MACE-MPA-0 (machine-learned potential) run on AgCuO2 (P21/c), (001) surface, 12.0 Å film finished: γ_surf = 0.65 J/m²
r2SCAN+D3(BJ) run on Sc3ZnN (R-3c, no. 167), (10-10) slab, t_film = 7.1 Å (remark: doubtful: it includes the strain energy of another functional's geometry) finished: γ_surf = 2.12 J/m²
PBEsol run on PtAg8 (I4/mmm, no. 139), (001) slab, t_film = 6.0 Å finished: γ_surf = 1.25 J/m²
PET-OMat-S+D3(BJ) (machine-learned potential) run on KNa2VO4 (I-42m), (100) surface, 5.7 Å film finished: γ_surf = 0.64 J/m²
MS1 run on K2NiF4-type barium orthostannate, (100) slab, t_film = 6.2 Å (remark: doubtful: it includes the strain energy of another functional's geometry) finished: γ_surf = 0.91 J/m²
HSEsol run on Cs2PbF6 (P-3m1), (11-20) surface, 9.6 Å film (remark: doubtful: it includes the strain energy of another functional's geometry) finished: γ_surf = 0.23 J/m²
HSE06 run on CoAg2Cu3 (P-3m1, no. 164), (10-10) slab, t_film = 4.6 Å (remark: doubtful: it includes the strain energy of another functional's geometry) finished: γ_surf = 1.18 J/m²
PBEsol run on Ba2SrCa (P4mm, no. 99), (110) slab, t_film = 6.8 Å finished: γ_surf = 0.39 J/m²
HISS run on Sr5SSe4 (I4/mmm, no. 139), (100) slab, t_film = 4.4 Å (remark: doubtful: it includes the strain energy of another functional's geometry) finished: γ_surf = 0.68 J/m²
HSE06 run on VRh (Cmmm, no. 65), (100) slab, t_film = 11.5 Å (remark: doubtful: it includes the strain energy of another functional's geometry) finished: γ_surf = 3.26 J/m²
PET-OMat-S+D3(BJ) (machine-learned potential) run on InGaS2Se (Cm, no. 8), (010) slab, t_film = 7.6 Å finished: γ_surf = 0.44 J/m²
PBEsol run on Li9BiSb2 (Immm), (001) surface, 20.8 Å film finished: γ_surf = 0.61 J/m²